Calculated properties

We ran SCAN+rVV10 on tetragonal W₂AuAl intermetallic [I4/mmm, No. 139] and found that its formation energy is 0.1 eV/atom.

We ran MACE-MPA-0 (machine-learned potential) on orthorhombic Mn₂Mo₂Cr₃Ru intermetallic [Pmmm, No. 47] (external pressure of 9 GPa) and found that its volume is 13 Å³/atom.

When orthorhombic TlPbI₂Br [Pmmm, No. 47] (external pressure of 0.5 GPa) is calculated with GGA-PBEsol (remark: doubtful), the electron effective mass is 0.53 m_e.

When tetragonal CsBH₂F₂ [P-4m2, No. 115] (Pmm2 ordering, 0% unlike pairs) is calculated with SevenNet-l3i5 (machine-learned potential), the formation energy is -1.7 eV/atom.